{"compound": "magnesium oxide", "system": "osmium-for-magnesium substitution, charge -1, spin 1/2, about D4h symmetry, nucleus: Mg with 6 O at 2.08 to 2.13 Å, 2.94 Å from the atom with the most spin, mean of 4 alike", "method": "PBEsol on HSE06 geometries", "quadrupole coupling eQVzz/h of ²⁵Mg [MHz]": -0.89, "net spin on the atom (in its Voronoi cell) [electrons]": 0.002}
{"compound": "aluminum nitride", "system": "silicon–magnesium complex (Si_Al–Mg_Al), charge +1, spin 1/2, about C1 symmetry, nucleus: Mg with 4 N at 1.98 to 2.24 Å, part of the defect, 2.24 Å from the atom with the most spin", "method": "PBEsol on HSE06 geometries", "quadrupole coupling eQVzz/h of ²⁵Mg [MHz]": 16.5, "net spin on the atom (in its Voronoi cell) [electrons]": 0.018}
{"compound": "baddeleyite-type hafnia", "system": "magnesium–fluorine complex (Mg_Hf–F_O), charge 0, spin 1/2, on the O site with 3 Hf at a mean 2.08 Å, about C1 symmetry, nucleus: Mg with 1 F at 2.07 Å and 6 O at 2.13 to 2.40 Å, part of the defect, 2.17 Å from the atom with the most spin", "method": "DD-PBE0 on HSE06 geometries", "remark": "this charge is never the stable one", "quadrupole coupling eQVzz/h of ²⁵Mg [MHz]": -4.82, "net spin on the atom (in its Voronoi cell) [electrons]": -0.003}